Q: What does r2SCAN+rVV10+SOC give for orthorhombic Ir$_6$Cu$_3$MgZn$_2$ (Cmm2) (remark: doubtful: it includes the strain energy of another functional's geometry)?
A: The energy of mixing from Ir2CuZn and Ir2CuMg in the P4mm structure is -6.631 meV/atom.